DFT results

With G₀W₀@r2SCAN (with r2SCAN's spin-orbit coupling added), we obtain for Ti2GeO6 [P-31m] a theoretical minimum direct band gap (G0W0+SOC) of 3.56 eV and a theoretical offset of the smallest direct gap above the band gap in G0W0 with SOC of 0.70 eV.

With G₀W₀@r2SCAN (with r2SCAN's spin-orbit coupling added), we obtain for GeICl3 [P21/m, #11] a theoretical minimum direct band gap (G0W0+SOC) of 5.70 eV and a theoretical offset of the smallest direct gap above the band gap in G0W0 with SOC of 0.03 eV.

Calculations on platinum sesquisulfide [C2/m, #12] with G₀W₀@r2SCAN (with r2SCAN's spin-orbit coupling added) yield a theoretical minimum direct band gap (G0W0+SOC) of 0.84 eV and a theoretical offset of the smallest direct gap above the band gap in G0W0 with SOC of 0.39 eV.

With G₀W₀@r2SCAN (with r2SCAN's spin-orbit coupling added), we obtain for Y2Te5O13 [P-1, #2] a theoretical minimum direct band gap (G0W0+SOC) of 4.95 eV and a theoretical offset of the smallest direct gap above the band gap in G0W0 with SOC of 0.06 eV.

Calculations on α-Pb3V2O8 [C2] with G₀W₀@r2SCAN (with r2SCAN's spin-orbit coupling added) yield a theoretical minimum direct band gap (G0W0+SOC) of 4.49 eV and a theoretical offset of the smallest direct gap above the band gap in G0W0 with SOC of 0.06 eV.

Calculations on AgSbBr4 [P2/c, #13] with G₀W₀@r2SCAN (with r2SCAN's spin-orbit coupling added) yield a theoretical minimum direct band gap (G0W0+SOC) of 3.46 eV and a theoretical offset of the smallest direct gap above the band gap in G0W0 with SOC of 0.00 eV.

Calculations on KAg2PS4 [I-42m] with G₀W₀@r2SCAN (with r2SCAN's spin-orbit coupling added) yield a theoretical minimum direct band gap (G0W0+SOC) of 3.21 eV and a theoretical offset of the smallest direct gap above the band gap in G0W0 with SOC of 0.73 eV.

With G₀W₀@r2SCAN (with r2SCAN's spin-orbit coupling added), we obtain for BiInSe3 [Pnma] a theoretical minimum direct band gap (G0W0+SOC) of 1.58 eV and a theoretical offset of the smallest direct gap above the band gap in G0W0 with SOC of 0.21 eV.